[r2SCAN] h-LuMnO₃ [No. 185]: θCW = -284 K
[r2SCAN] AgCuAs2O6 [C2/c]: hydrostatic pressure coefficient of the energy gap = -47.4 meV/GPa, calculated dE_g/d ln V = 2.16 eV, hydrostatic bulk modulus = 45.5 GPa
[r2SCAN with spin–orbit coupling] ordered Cs₂Ga₂.₅Al₀.₅ [No. 5]: valence-band spin splitting = 3 meV, spin splitting ΔCB = 0.00 meV
[r2SCAN] La2Zn6In [P-3m1]: mean Bader basin volume V_Bader of La = 23.6 Å³, mean Bader basin volume V_Bader of Zn = 18.5 Å³, mean Bader basin volume V_Bader of In = 25.5 Å³
[HSE06] CuCoP₂O₇ [No. 1]: calculated VBM–CBM gap = 3.10 eV
[r2SCAN] NiRhAl₂ [No. 51]: lightness (L*) = 74, CIE 1976 a* coordinate = 4, b* (CIELAB color) = 9, C*ab = 9
[r2SCAN+U] cubic Cu₃B₇O₁₃Br: magnetic moment = 0.00 Bohr magnetons per atom
[r2SCAN+U+rVV10] MnIBr4 [C2/c]: magnitude of e²qQ/h at the I site = 2392 MHz, highest nuclear quadrupole resonance frequency of iodine = 717 MHz